Within RPBE on rescaled r2SCAN geometries, a free-standing 0.79 nm diameter [010] nanowire of Ru2Si [Pnma] (15 atoms per repeat, as Ru10Si5, 300 K, current along the wire) (remark: not checked against measurements; functionals differ widely on its moments; very sensitive to the Fermi level) is found to have a ballistic conductance (Fermi level shifted by -0.2 eV) of 3.92 G₀, a ballistic conductance (Fermi level shifted by -0.1 eV) of 4.30 G₀, a ballistic conductance (Fermi level shifted by +0.1 eV) of 3.30 G₀ and a ballistic conductance (Fermi level shifted by +0.2 eV) of 3.36 G₀.